Computed values

formula	case	method	remark	isotropic hyperfine coupling constant of ⁶⁷Zn [MHz]	⁶⁷Zn anisotropic hyperfine constant b (A∥ = a + 2b) [MHz]
zincite (zinc(II) oxide)	Ag$_\text{Zn}$–F$_\text{O}$ pair, charge +1, spin 1/2, about Cs symmetry, nucleus: Zn with 4 O at 1.96 to 1.99 Å, 3.25 Å from the atom with the most spin, mean of 2 alike	r²SCAN on HSE06 geometries	the isotropic part lacks core polarization	-5.53	-0.68